Cs3KMn2Cl8 (P-3m1) was studied in HSE06, where its calculated minimum direct band gap equals 5.41 eV. Within r2SCAN, Sc$_{2}$Mo$_{4}$Ga$_{3}$C$_{3}$ (C2/c) is found to have an avg. Bader vol. (Sc) of 10.8 Å3, an avg. Bader vol. (Mo) of 14.3 Å3, an avg. Bader vol. (Ga) of 19.0 Å3 and an avg. Bader vol. (C) of 10.8 Å3. SrCa$_{7}$Mn$_{5}$Ti$_{3}$O$_{22}$ (P1) was studied in r2SCAN+U, where its avg. Bader vol. (Sr) equals 15.6 Å3, its avg. Bader vol. (Ca) equals 11.7 Å3, its avg. Bader vol. (Mn) equals 8.4 Å3, its avg. Bader vol. (Ti) equals 7.2 Å3 and its avg. Bader vol. (O) equals 13.0 Å3. UCoAl$_{4}$ (P$\bar{6}$2m) was studied in r2SCAN, where its ρλ figure of merit along the worst transport axis equals 47.4 ×10⁻¹⁶ Ω m². Within r2SCAN, Sc$_{3}$Pd$_{2}$Ga$_{4}$ (C2/m) is found to have a principal component of the electric field gradient at the palladium site of 6.66 ×10²¹ V/m², a (V$_{xx}$ − V$_{yy}$)/V$_{zz}$ at the Pd site of 0.19, a Pd NQCC (absolute value) of 106 MHz and a position of the highest-frequency peak in the palladium NQR spectrum of 31.7 MHz. Within r2SCAN, Hf$_{3}$AuC$_{2}$ (P6$_{3}$/mmc) is found to have a density of states at the Fermi level with spin-orbit coupling of 0.53 per eV per atom. Sb$_{4}$SiTe$_{7}$ (P$\bar{3}$m1) was studied in HSE06, where its calculated minimum direct band gap equals 0.47 eV, its calculated fundamental gap including spin–orbit effects equals 0.08 eV and its calculated minimum direct band gap with spin-orbit coupling equals 0.08 eV. Within r2SCAN, SrMg2Ag2 (I4/mmm) is found to have an energy width ΔE of the hyperbolic window of 0.00 eV and an absorptive part ε$_{2}$ of the interband dielectric function averaged from 800 to 2500 nm of 39. Within r2SCAN, Ta$_{3}$Ga$_{2}$N (P4$_{1}$32) is found to have an ε$_{2}$ at 3 eV excluding the intraband (Drude) term of 18 and an ε$_{2}$ at 5 eV excluding the intraband (Drude) term of 12. Within r2SCAN, Sn$_{5}$O$_{2}$(PO$_{4}$)$_{2}$ (P$\bar{1}$) is found to have an elastic tensor component C$_{45}$ of 0.0 GPa, an elastic tensor component C$_{46}$ of 1.9 GPa and an elastic tensor component C$_{56}$ of -0.6 GPa. Within r2SCAN+rVV10, Ba$_{2}$ZnBi$_{3}$ (Pmm2) is found to have a principal component of the electric field gradient at the zinc site of 6.60 ×10²¹ V/m², a (V$_{xx}$ − V$_{yy}$)/V$_{zz}$ at the Zn site of 0.10, a Zn NQCC (absolute value) of 19.5 MHz and a position of the highest-frequency peak in the zinc NQR spectrum of 5.83 MHz. Nb$_{2}$Te$_{3}$ (P2$_{1}$/m) was studied in r2SCAN, where its ε$_{2}$ at 3 eV excluding the intraband (Drude) term equals 15 and its ε$_{2}$ at 5 eV excluding the intraband (Drude) term equals 11. Zr2CBi2 (R-3m) was studied in r2SCAN+rVV10, where its Bi 6p-band center vs. E$_{F}$ (occupied states) equals -2.75 eV. AgBi$_{2}$ScS$_{5}$ (Cmc2$_{1}$) was studied in r2SCAN shifted to the HSE06 gap + SOC, where its calculated onset–gap separation (E$_{onset}$ − E$_{gap}$) equals 0.29 eV, its direct-transition absorption onset at α = 10 × 10⁴ cm⁻¹ equals 1.92 eV, its direct-transition absorption coefficient α(589 nm) equals 16 per μm and its maximum theoretical PV efficiency for a 0.5-micrometer-thick absorber (direct absorption only) equals 25.2 %. Sc5BS4 (I4/m) was studied in r2SCAN, where its ε$_{2}$ at 0.5 eV excluding the intraband (Drude) term equals 14, its ε$_{2}$ at 0.75 eV excluding the intraband (Drude) term equals 5.5, its ε$_{2}$ at 1 eV excluding the intraband (Drude) term equals 2.7, its ε$_{2}$ at 1.25 eV excluding the intraband (Drude) term equals 2.4, its ε$_{2}$ at 1.5 eV excluding the intraband (Drude) term equals 5.9 and its ε$_{2}$ at 2 eV excluding the intraband (Drude) term equals 9.0. Within r2SCAN+rVV10, Ba$_{2}$MgAu$_{3}$Sb$_{4}$ (P$\bar{4}$m2) is found to have an average QTAIM charge of Ba of 1.33 e, an average QTAIM charge of Mg of 1.55 e, an average QTAIM charge of Au of -0.79 e and an average QTAIM charge of Sb of -0.46 e. La4Co3C5 (C2/m) was studied in r2SCAN, where its log-log slope of magnetic moment versus volume equals 2.83 and its hydrostatic bulk modulus equals 88.6 GPa. Within r2SCAN, LaIrCuAl$_{5}$ (Imm2) is found to have an electron occupation of the 3d subshell per copper atom of 9.7, a Cu 3d-band center vs. E$_{F}$ (occupied states) of -4.16 eV, an electron occupation of the 3p subshell per aluminum atom of 2.2 and an Al 3p-band center vs. E$_{F}$ (occupied states) of -3.66 eV. Within r2SCAN, Sc4FeIn3 (P4/mmm) is found to have a principal component of the electric field gradient at the iron site of 2.84 ×10²¹ V/m² and a (V$_{xx}$ − V$_{yy}$)/V$_{zz}$ at the Fe site of 0.00. β-K2SO4-type Rb$_{2}$CoCl$_{4}$ was studied in r2SCAN+U+rVV10, where its electron effective mass along a equals 9.8 m0 and its b-axis electron effective mass equals 11 m0. Sr$_{2}$SiSe$_{4}$ (P2$_{1}$/m) was studied in r2SCAN+rVV10, where its average QTAIM charge of Sr equals 1.54 e, its average QTAIM charge of Si equals 2.27 e and its average QTAIM charge of Se equals -1.34 e. Within r2SCAN, NdAl2Ge2 (P-3m1) is found to have a color coordinate L* of 73, an a* coordinate in CIELAB color space of -1, a colour coordinate b* of -4 and a C* of 4. 99Ru Mössbauer spectroscopy of Li$_{4}$RuPdGa$_{2}$ (P$\bar{4}$m2) was studied in r2SCAN, where its δ(Ru) relative to metallic Ru equals -0.30 mm/s and its nuclear quadrupole coupling constant of ruthenium equals 0.01 mm/s. Ga2VI8 (C2/m) was studied in r2SCAN+U+rVV10, where its centroid of the occupied I 5p PDOS (E$_{VBM}$ = 0) equals -2.00 eV.